First-principles data

## clean w-ZnO(101̄0), etch step SF4(g) → F (on 2 Zn) + SF3 (on 1 O) (SF4 breaking its S-F bond), 1.34 nm² surface cell
r2SCAN+rVV10 results
remark: not checked against measurements; the adsorbed state is a chemically bound adduct; the path starts from an adduct
binding energy of the reactant to the surface (negative if bound): -1.50 eV

## AlAs (aluminum arsenide) (F4̄3m), (111)[112̄] shear with a fixed superimposed hydrostatic pressure of 8 GPa, other stresses relaxed to their hydrostatic values, stress and strain in excess of the hydrostatic preload
DFT-r2SCAN results
τ_true at shear strain γ = 42%: 4.60 GPa